Computed values

Task: estimate the HSE06 hybrid DFT result for trigonal Ag2Br9CdK3 (P-3m1).
Answer: theoretical VBM–CBM gap 0.0 eV

Q: What does r2SCAN meta-GGA give for orthorhombic Hf2Rh3Zr3 (Immm)?
A: The unscreened free-carrier plasma energy ħω_p is 3.95 eV, the lowest of the three principal unscreened plasma energies is 2.75 eV, the lowest plasmon excitation energy is 12.61 eV, the quasi-static Q_LSPR (−ε1/ε2) at 633 nm is 0.33, the solar absorptance αs (opaque) is 38 % and the daylight transmittance of a 10 nm film is 26 %.